Simulation summary

| formula | symmetry | theory | remark | result |
|---|---|---|---|---|
| In₂Sc₃N₅ | R3̄m, #166 | LDA | - | direction-averaged optical dielectric constant 9.280; directionally averaged long-wavelength refractive index 3.046 |
| GaAlB₂P₄ | P4̄2m, #111 | PBEsol | doubtful | direction-averaged optical dielectric constant 11.00 |
| ScGa2AlN4 | Cm | PBE | - | direction-averaged optical dielectric constant 8.261; directionally averaged long-wavelength refractive index 2.874 |
| AlScN₂ | Cm, #8 | r²SCAN | - | direction-averaged optical dielectric constant 5.438; directionally averaged long-wavelength refractive index 2.332 |